When the initial uptake of MoCl5 after the inhibitor aniline (100 Pa; a full layer wherever it stays) on bare WC(0001), ending in W versus amorphous SiO2 with 4.1 OH per nm² (precursor partial pressure 10 Pa) is calculated with transition-state theory on optB88-vdW//r²SCAN+rVV10 (no better than guessing on published processes) (remark: r2SCAN+rVV10 missed its lab check on sticking probabilities; first steps on ideal surfaces, not a film's selectivity; one patch of a glass that a learned potential made; the slab has a lower form; this approach missed its lab check on selectivity; uptake on SiO2 may be too low; uptake on WC(0001) is rough), the log₁₀ of the uptake selectivity ratio, WC(0001) over SiO<sub>2</sub>, at 250 °C is 0.0, the log₁₀ of the uptake selectivity ratio, WC(0001) over SiO<sub>2</sub>, at 400 °C is 0.4 and the log₁₀ of the uptake selectivity ratio, WC(0001) over SiO<sub>2</sub>, at 550 °C is 1.